Crystal & Symmetry & System & Method & Density of states N(E) averaged over approximately E$_{F}$ ± 0.4 eV [states/eV per atom] \\
\hline
NbRu$_{5}$CoAl$_{5}$ & #119 & - & OFR2 & 0.579 \\
Ni$_{2}$Pd$_{4}$Cu$_{3}$Sn$_{3}$ & #156 & fixed Ni$_{2}$Ag$_{4}$Cu$_{3}$Sn$_{3}$ cell & r²SCAN & 0.531 \\